{"formula": "orthorhombic AgRhWV", "sg": "Pmmm", "xc": "HSE06", "density of states within about 0.2 eV of the Fermi level [states/eV per atom]": 0.464, "mean Fermi velocity [10⁵ m/s]": 5.447, "shear modulus (Hill average) [GPa]": 103.6, "Young's modulus (Hill average) [GPa]": 272.0, "Poisson's ratio (Hill average)": 0.312, "longitudinal speed of sound in a polycrystal [km/s]": 5.467}
{"formula": "half-Heusler SnCoTa", "sg": "F-43m", "xc": "PET-OMAD-S (machine-learned potential)", "bulk modulus [GPa]": 167}
{"formula": "rhombohedral ZnBeS2", "sg": "R3m", "case": "(0001)-plane biaxial strain: +1.6%", "xc": "GGA-PBEsol", "energy relative to the unstrained cell [meV/atom]": 4.098, "mean in-plane stress, positive in tension [GPa]": 2.705}
{"formula": "rhombohedral AuBaH3", "sg": "R3m", "xc": "r²SCAN", "formation energy [eV per atom]": -0.42}